Computed values

[r2SCAN+rVV10//rev-vdW-DF2] reaction ScCp2Cl* → ScCp2* + Cl* on Al/Sc-terminated Al3Sc(111) precovered with 10.3 Sc per nm², cell cross-section 2.03 nm^2 (remark: the same calculation in rev-vdW-DF2 missed its lab check on clean surfaces' barriers; the program warned about an electronic state; an adsorbed state may be short-lived; it may split as it lands; may include the slab's own magnetism): E_a from the adsorbed reactant = 0.08 eV
[ωB97X-D3(BJ)] the gas-phase reaction Hf(MeCp)2(CH3)2 + SiF(OH)(OSiH3)2 → Hf(OSiF(OSiH3)2)(MeCp)(CH3)2 + MeCpH, second reactant: a molecular model of a silanol beside a fluoride; surface modeled: silica; MeCpH: 1-methylcyclopentadiene: Δ‡S at 298 K and 1 bar (singlet PES, referenced to separated reactants) = -225.3 J/(mol K), zero-point energy of the singlet transition state relative to the separated reactants = -9.9 kJ/mol
[binary-encounter-Bethe (BEB) theory on Hartree-Fock orbitals with an ωB97M-V threshold] gaseous P(CF3)2, name: bis(trifluoromethyl)phosphorus (remark: this method missed its lab check): maximum total ionisation cross section by electron impact = 10.7 Å²
[RPBE//rev-vdW-DF2] dissociation of adsorbed RuF5 into RuF4* and F* on Al-terminated RuAl(100) bearing 5.6 CH3 per nm², cell cross-section 1.07 nm^2 (remark: this method puts whole depositions too far uphill; the layer rearranges into a higher form than its reference, and a lower one may exist): surface reaction energy ΔE, each adsorbate in its own cell = -1.49 eV
[r2SCAN] interstitial Rh atom in densified a-SiO2, charge state +1, averaged over the lowest-energy site in each cell (remark: the glass is a bond-switching model): electrons lost by Rh according to Bader charge analysis = 0.73 e, spin moment of the whole cell (N↑ − N↓) = 2 μ_B
[r2SCAN-D4/SMD//B3LYP-D4 with 12 explicit outer waters] proton dissociation step [Cr(CH3N5)(OH)(H2O)4]^2+ <=> [Cr(CH3N5)(OH)2(H2O)3]^+ + H^+ in water, ligand, in any protonation state: 5-aminotetrazolate (remark: the same calculation in ωB97M-V/SMD missed its lab check; the method's mean absolute error on like measurements is 2.6 log units): pKa (25 °C) = 4.3
[DD-PBE0 on HSE06 geometries] α-aluminum(III) oxide, Co_i center, q = +1, S = 1, approximate S6 symmetry: sum of Al atomic spin populations = -0.03 electrons, sum of Co atomic spin populations = 1.85 electrons, sum of O atomic spin populations = 0.17 electrons
[r2SCAN on HSE06 geometries] HfO2 in Pca21, La on Hf's site next to interstitial H, charge -1, spin 1/2, about C1 symmetry, nucleus: O with 4 Hf at 2.13 to 2.23 Å and 1 H at 2.30 Å, 2.3 Å from the atom with the most spin (remark: this charge is never the stable one; the electron may be partly the host's own): ¹⁷O nuclear quadrupole coupling e²Qq/h = -1.35 MHz, spin density integrated over the atom's Voronoi cell = 0.035 electrons
[PBE0-D3(BJ)//ωB97X-D3(BJ)] gas-phase ion-pair formation e⁻ + Cu(nacnac)(NCMe) → Cu(NCMe)⁻ (as loosely held pieces) + nacnac⁺ (rearranged) + e⁻, NCMe: acetonitrile, nacnac: N,N'-dimethyl-2,4-pentanediiminato (remark: not checked against measurements): reaction threshold energy from thermochemistry at 0 K = 7.15 eV
[HSE06] YAG (yttrium aluminium garnet) in Ia-3d, cubic, As_O center, Δμ_i = 0 for all elements, relative to the elemental phases (remark: an unsure finite-size correction; not checked against measurements): defect formation energy at the valence band maximum (q = +7) = -4.65 eV
[r2SCAN with a full core hole] amorphous InGaZnO4 of low density (5.53 g/cm³), O atom (of those within 4 Å) whose 1s level changes most at an O vacancy (charge +2) (remark: such values missed their lab check; a learned potential made the glass; some sites include a lasting rearrangement of the glass): O K-edge centroid scatter (1σ, 33 sites) = 0.26 eV, mean O K-edge absorption centroid energy of the 3 O atoms bonded to 1 Ga and 3 Zn (window 528–548 eV, broadening 1 eV, energy scale calibrated to the measured peak of ZnO) = 538.58 eV, mean O K-edge absorption centroid energy of the 5 O atoms bonded to 2 In and 1 Ga (window 528–548 eV, broadening 1 eV, energy scale calibrated to the measured peak of ZnO) = 538.40 eV, O K-edge XAS centroid (528–548 eV, 1 eV broadening, calibrated to the measured ZnO peak, averaged over the 3 O sites bonded to 2 In, 1 Ga and 1 Zn) = 538.14 eV, O K-edge XAS centroid (528–548 eV, 1 eV broadening, calibrated to the measured ZnO peak, averaged over the 4 O sites bonded to 1 In, 1 Ga and 1 Zn) = 538.37 eV, O K-edge XAS centroid (528–548 eV, 1 eV broadening, calibrated to the measured ZnO peak, averaged over the 4 O sites bonded to 1 In, 1 Ga and 2 Zn) = 538.40 eV
[LAK on r2SCAN geometries] amorphous In-Zn oxide (In:Zn = 2:1), Zn atom (bonded to 4 O at 1.92 to 2.09 Å), defect-free, quenched sample 4 (remark: such values missed their lab check; a learned potential made the glass): ⁶⁷Zn quadrupolar coupling constant C_Q = 32.6 MHz
[G0W0@ωB97X-D3(BJ)//ωB97X-D3(BJ)] gaseous BOCl2, name: dichlorooxoboron (remark: not checked against measurements): binding energy of occupied level 1, counted from the highest, with levels of like energy grouped = 12.4 eV, binding energy of occupied level 2, counted from the highest, with levels of like energy grouped = 12.7 eV, binding energy of occupied level 3, counted from the highest, with levels of like energy grouped = 12.8 eV, binding energy of occupied level 4, counted from the highest, with levels of like energy grouped = 12.9 eV, binding energy of occupied level 5, counted from the highest, with levels of like energy grouped = 13.1 eV, binding energy of occupied level 6, counted from the highest, with levels of like energy grouped = 13.2 eV
[RPBE//r2SCAN+rVV10] germanium (100)-(2×1) surface, dimer dangling bonds each saturated by one H, reaction Ge-H* + Si2Cl6 → Ge-Cl* + SiH(SiCl3)Cl2 (ligand's swap with surface hydrogen; SiCl3 = trichlorosilyl), periodic surface cell, 1.28 nm² (remark: not checked against measurements): activation energy from the adsorbed state = 1.31 eV, apparent activation energy (TS relative to the separated reactants) = 1.93 eV, reverse barrier height with respect to the products in their adsorbed state = 1.09 eV, max(E_j − E_i) over all states i and later states j of the reaction path, including the desorbed state = 1.93 eV
[HSE06-D3(BJ)//r2SCAN+rVV10] SiO2 (amorphous, OH coverage 4.1 nm⁻²), reaction O-H* + O-Al(acac)2* → (O)2Al(acac)* + Hacac (later ligand exchange; following O-H* + Al(acac)3 → O-Al(acac)2* + Hacac; the grafted Al is bonded to one O of the surface), slab area 1.45 nm² per cell (remark: r2SCAN+rVV10 missed its lab check on barriers; may be largely strain; one patch of a glass that a learned potential made): energy barrier = 1.39 eV, back-reaction barrier from the surface-bound products = 0.26 eV, overall barrier E_b (biggest climb from any state to a downstream state, up to and including desorption) = 1.85 eV
[PBEsol on r2SCAN geometries] Al at an Ta site in a-Ta50C25N25, mean value over the sites sampled (remark: not checked against measurements; a learned potential made the glass; only 1 site gave a value; sites were chosen for an easy hop of the host's atom): binding energy to a neighboring Ta vacancy (positive = attractive) = 0.16 eV
[TASK on r2SCAN+rVV10 geometries] shorted metal-ferroelectric-metal structure of Pca2_1 HfO2(001) with W(110) as top and bottom electrodes, 8 cation planes thick, bcc W strained to fit the film, abrupt single-domain model, polarization counted from cubic fluorite, with 1/2 N added for each outermost cation at its top interface, polarized away from the top interface (remark: not checked against measurements): E_⊥ in the film (normal to the film plane, negative if opposing P) = 2.2 MV/cm
[optB88-vdW//rev-vdW-DF2] the reaction 1/2 [RhCl(CO)2]2(g) → Rh(s) + 1/2 Cl2(g) + 2 CO(g) (remark: this method missed its lab check, putting depositions too far uphill): ΔG_rxn (400 °C, each gas at 1 bar) = 0.54 eV
[ωB97X-D3(BJ)] gas-phase reaction HfI4 + cyclo[OSiH2OSiH2OSiH2OSiH2] → Hf(OSiH2OSiH2OSiH2OSiH2I)I3, second reactant: a molecular model of a siloxane ring of four Si; surface modeled: silica (remark: the new group bends back onto the metal, which a surface may not allow): Hirshfeld charge of the hafnium atom in the product = 0.53 e
[DD-RSH-CAM] luzonite-type Ga0.75Al0.25As, Y_Ga center, ordered alloy: only thermodynamically stable charge state = 0.00 e
[r2SCAN] HfB2 in P6/mmm, Os migration by the vacancy mechanism, on Hf's site, paired with a vacancy of Hf (remark: not checked against measurements; may not be converged with the cell's size): binding energy of the solute–vacancy pair (positive values mean binding) = 0.85 eV
[rev-vdW-DF2 on r2SCAN+rVV10 geometries] one Mn adatom on freestanding perfect h-BN monolayer with the in-plane lattice expanded by 6% biaxially (remark: not checked against measurements; assumes that the spin changes freely): through-plane migration barrier across the sheet from the landing site = 2.69 eV
[r2SCAN] S at the (21-31) twin boundary in hcp Ru, most stable interstitial site, one solute atom per 0.93 nm² (remark: this method missed its lab check): impurity segregation energy with respect to the substitutional position in bulk Ru (negative = attractive) = -2.42 eV
[r2SCAN] amorphous In-Zn-O with In:Zn = 1:3, O atom (bonded to 2 In and 2 Zn; 3.59 Å from the defect) at interstitial H (charge -1; as H on metal; nearest metals Zn at 1.6 Å, In at 1.9 Å, Zn at 2.7 Å, Zn at 3.0 Å and Zn at 3.1 Å) (remark: such values missed their lab check; a learned potential made the glass; usually not the lowest form at this charge): oxygen-17 quadrupolar coupling C_Q = 2.55 MHz, EFG asymmetry parameter η = 0.44
[HISS] H_i near the SiO2/Si0.75Ge0.25(001) interface, Si0.75Ge0.25 strained to Si, 0.9 Å into the amorphous SiO2 from interface 2, bonded to 1 O at charge +1, bonded to 1 Si at charge -1, Fermi level at the VBM of Si0.75Ge0.25, against H2 molecules (remark: one site in one model; its rebonding leaves an atom further out short of a bond; not checked against measurements): E^f (q = 0) = 1.37 eV
[LAK with a full core hole on r2SCAN geometries] a-InGaZnO (In:Ga:Zn = 2:1:2), O atom (neighbours Zn at 1.96 Å (which has 4 O), Zn at 2.09 Å (4 O), In at 2.18 Å (5 O), In at 2.20 Å (5 O)), defect-free, melt-quenched sample 5, broadened by 1 eV, energy scale aligned to the experimental peak of ZnO (remark: such values missed their lab check; a learned potential made the glass): onset energy of the oxygen K-edge NEXAFS spectrum at the 0.25 Mb level = 531.52 eV, O K-edge absorption centroid position in the 528–548 eV window = 538.24 eV, location of the 1st of 3 maxima in the O K-edge absorption cross-section = 533.5 eV, position of the 2nd of 3 oxygen K-edge absorption peaks = 535.5 eV, oxygen K-edge NEXAFS peak position (3rd peak out of 3) = 539.4 eV
[HSE06] substitutional Ga on the Sn site in a freestanding puckered SnSe monolayer (remark: such values missed their lab check): charge-state transition level (-/+) referenced to the VBM = 0.79 eV, charge-state transition level (-/+) under the CBM = 0.81 eV, absolute (+1/-1) transition level (vacuum level = 0) = -3.98 eV
[HISS] nitrogen substituting for oxygen together with added hydrogen near the amorphous SiO2/amorphous InGaZnO4 interface, d_int = 6.5 Å (in a-InGaZnO4, from interface #1) (remark: one site in one model; a metastable level in HSE06; the glass itself may hold the carrier; the passivant doesn't stay bonded at the defect; includes a wider rearrangement of the stack; an unsure charge correction; the same calculation in HSE06 missed its lab check): (+4/+3) charge transition level above the VBM of amorphous InGaZnO4 = 2.94 eV, (+3/+2) charge transition level above the VBM of amorphous InGaZnO4 = 2.93 eV
[r2SCAN] HfZrO4 in Pc, vacancy of O next to a vacancy of Zr, on the O site with 2 Hf + 1 Zr neighbours at a mean 2.11 Å, net spin 0 μB at charge +2 and 1 μB at charge +1, in a metastable form at charge +2 (remark: a lower electronic state was found; one charge would lose its carrier to a band; from an extrapolated curve; such values missed their lab check): reorganisation energy λ for q = +2, starting at the q = +1 equilibrium geometry = 0.56 eV
[rev-vdW-DF2 on r2SCAN+rVV10 geometries] hydrogenated amorphous silicon carbide (SiC:H) with 42% H (modelled as Si40C44H60), reaction Si-H + CH3OH → Si-OCH3 + H2 of one molecule with one Si-H bond, lowest found in a search over such bonds (remark: the same calculation in r2SCAN+rVV10 missed its lab check on reaction energies; the glass is a bond-switching model): energy of reaction (referenced to the free gas and pristine glass, with the byproduct desorbed to the gas phase, negative when favorable) = -0.99 eV
[PBEsol on HSE06 geometries] zinc-blende gallium monophosphide, P_Ga center, charge -1, spin 1/2, about C3v symmetry, nucleus: Ga with 4 P at 2.36 Å, 7.77 Å from the atom with the most spin, mean of 6 alike (remark: the isotropic part lacks core polarization): isotropic hyperfine parameter a(⁶⁹Ga) = 60.9 MHz, ⁶⁹Ga anisotropic hyperfine parameter b (A∥ = a + 2b) = 1.06 MHz
[rev-vdW-DF2] subsurface interstitial H under the ferromagnetic Ni(111) surface, the most weakly bound atom of an adsorbed layer of 14.7 H atoms/nm² (7 per cell), with the others left on the surface, most stable site up to 2.15 Å deep (remark: this method missed its lab check on pure metals): energy with respect to surface-adsorbed H = 0.52 eV